Calculated properties

cyclo[CH2CH2CH2CHCHCH] adsorbed on Mo(110) / RPBE//rev-vdW-DF2 (remark: the same calculation in rev-vdW-DF2 missed its lab check) / energy of formation from CH4(g) and H2(g) 5.95 eV
atomic H coadsorbed with 15.5 preadsorbed Si atoms per nm² on Ir(111), slab cell with a surface area of 1.61 nm² / r²SCAN+rVV10//rev-vdW-DF2 (remark: the same calculation in rev-vdW-DF2 missed its lab check on clean surfaces) / formation energy w.r.t. H2 gas -0.21 eV
interstitial O in a-InGaZnO4 at a reduced density of 4.75 g/cm³, site of a peroxide dumbbell at defect charge 0, one O lying 1.91 Å from Ga and 2.03 Å from Zn, its partner 1.89 Å from Ga and 2.20 Å from Zn, Fermi level at EC, half of one O2 molecule as reference / DD-PBE0 (remark: a learned potential made the glass; not checked against measurements, and a related check on crystals missed; one site in one model) / E_f (q = 0) 0.99 eV / E_f (q = -2) -2.21 eV
atomic O adsorbed on Ru(0001) precovered with 7.9 O per nm², 1.02 nm² cell / r²SCAN+rVV10//rev-vdW-DF2 (remark: the same calculation in rev-vdW-DF2 missed its lab check on clean surfaces) / energy of formation from H2O(g) and H2(g) 0.26 eV / change in E_ads with respect to the pristine surface (positive = less strongly bound) 0.98 eV
Mo(HCl)(NH)* on the Mo/N-terminated β-Mo2N(001) surface / rev-vdW-DF2 (remark: this method missed its lab check; some starts fell apart, so it may be short-lived) / ΔE_form (ref. Mo(s), HCl(g), NH3(g), H2(g)) 0.50 eV
SiF2N(CH3)2 on Si-terminated NiSi2(111) / r²SCAN+rVV10//rev-vdW-DF2 (remark: the same calculation in rev-vdW-DF2 missed its lab check) / E_form relative to CH4, NH3, SiH4, HF and H2 gases -2.10 eV
SiH2I adsorbed on the (131) surface of C54-phase TiSi2 with mixed Si/Ti termination (lattice parameters a < b < c) / r²SCAN+rVV10//rev-vdW-DF2 (remark: the same calculation in rev-vdW-DF2 missed its lab check) / E_form (ref. SiH4(g), HI(g), H2(g)) -2.63 eV
cyclo[C(CH)CCCHCH] on Si-terminated IrSi(011) (axes b < a < c) / rev-vdW-DF2 (remark: this method missed its lab check) / energy of formation from CH4(g) and H2(g) 7.31 eV
AlH(N(CH3)3)* on Rh(111) / r²SCAN+rVV10//rev-vdW-DF2 (remark: the same calculation in rev-vdW-DF2 missed its lab check; the slab's lower magnetic state isn't used) / ΔE_form (ref. Al(s), CH4(g), NH3(g), H2(g)) -0.57 eV
amorphous indium zinc oxide (2:1 In:Zn) with one O replaced by F, O site originally coordinated by Zn (1.90 Å) and two In (2.05, 2.08 Å), EF at the CBM, referenced to ½F2 and ½O2 / HSE06 (remark: a learned potential made the glass; not checked against measurements; one site in one model; the ion has left its site, so it's more like an interstitial near a neutral vacancy; includes a lasting rearrangement of the glass) / E_f (q = -1) 0.38 eV
HfCp adsorbed on Hf/N-terminated HfN(100) / rev-vdW-DF2 (remark: this method missed its lab check; the program warned about an electronic state) / formation energy with Hf(s), CH4(g) and H2(g) as reference states 5.23 eV
SiFI adsorbed at the Si-terminated (011) face of MnP-structured RhSi, with axes b < a < c / optB88-vdW//rev-vdW-DF2 (remark: the same calculation in rev-vdW-DF2 missed its lab check) / E_form using HF, SiH4, HI and H2 gases as references -3.35 eV